We ran GGA-PBE on rhombohedral Ge3Si3N8 (R3) (-1% biaxial strain in the (0001) plane) and found that its εzz (z normal to the (0001) plane) is 0.483 %. When rhombohedral AuAg2PdIn (R3m) (-1.2% biaxial strain in the (0001) plane) is calculated with r²SCAN, the εzz (z normal to the (0001) plane) is 1.385 %. We ran r²SCAN on anti-NiAs-type niobium nitride (+2% biaxial strain in the (0001) plane) and found that its εzz (z normal to the (0001) plane) is -0.980 %. When trigonal GeSi3C4 (P3m1) (+1.5% biaxial strain in the (0001) plane) is calculated with GGA-PBEsol, the εzz (z normal to the (0001) plane) is -0.319 %.